Simulation summary

diamond cubic Si (space group Fd-3m), Pd on a lattice site, charge -1, spin 1/2, about C1 symmetry, nucleus: Si with 4 Si at 2.34 to 2.36 Å, 3.88 Å from the atom with the most spin; PBEsol on HSE06 geometries (remark: not the lowest state that a search found; the ground state is unsure); net spin on the atom (in its Voronoi cell) 0.031 electrons
4H-SiC, defect pair of Ti replacing Si and a Si vacancy, 4H polytype, charge -3, spin 1/2, on the hexagonal site of Si and the quasi-cubic site of Si, about C1 symmetry, nucleus: Ti with 4 C at 1.85 to 2.19 Å, part of the defect, 4.32 Å from the atom with the most spin; PBEsol on HSE06 geometries; net spin on the atom (in its Voronoi cell) 0.001 electrons